Computed values

r2SCAN meta-GGA run on TaIrZn (space group Cmcm) finished: net magnetic moment = 0.00 μB/atom
r2SCAN meta-GGA run on Sr2AlGe3 (space group Pnma) finished: net magnetic moment = 0.00 μB/atom
HSE06 hybrid DFT run on HgBeSe2 (space group I-42d) finished: net magnetic moment = 0.00 μB/atom
r2SCAN meta-GGA run on Ba3Au4Ga4 (space group Immm) finished: net magnetic moment = 0.00 μB/atom
r²SCAN+rVV10 run on Ag2S2O7 (space group P-1) finished: net magnetic moment = 0.00 μB/atom
r2SCAN meta-GGA run on Lu2CBi (space group P6_3/mmc) finished: net magnetic moment = 0.00 μB/atom
HSE06+D3 run on chalcopyrite AgInSe2 (space group I-42d) finished: net magnetic moment = 0.00 μB/atom
r²SCAN+rVV10 run on Cd3Nb(H2PO3)8·4H2O (space group P1) (remark: the magnetic order is undecided) finished: net magnetic moment = 0.05 μB/atom
r2SCAN meta-GGA run on Y2SiS (space group Cmcm) finished: net magnetic moment = 0.00 μB/atom
r2SCAN meta-GGA run on RbSnO(AsO4) (space group Pna21) finished: net magnetic moment = 0.00 μB/atom
r²SCAN+rVV10 run on HfGe2Te4 (space group R-3m) finished: net magnetic moment = 0.00 μB/atom
HSE06 hybrid DFT run on Mg2HgS3 (space group Fdd2) finished: net magnetic moment = 0.00 μB/atom